Simulation summary

Formula  Space group  System  Method  Calculated band gap [eV]
SrHI  P4/nmm  sheet, 2 layers  HISS  5.2
trigonal MgPb₂Se₃  P3̄m1, No. 164  -  HSE12  0.8
triclinic BaAg₂VSe₃S  P1, No. 1  -  r2SCAN  0.0
monoclinic Ag₂TeSO₆  Cm, No. 8  -  r2SCAN+D4  0.0
hexagonal MnFe₂Ni  P6̄m2, No. 187  (112̄0)-oriented surface, 6.1 Å slab  r2SCAN  0.0
rhombohedral CdAt₂  R3̄m, No. 166  2D form, layer number N = 1  HSE06+D3  2.8
cubic TiPtCuAl  F4̄3m, No. 216  (110)-oriented surface, 6.5 Å slab  r2SCAN  0.0
cubic V₃Cr₅  Im3̄m, No. 229  -  r2SCAN  0.0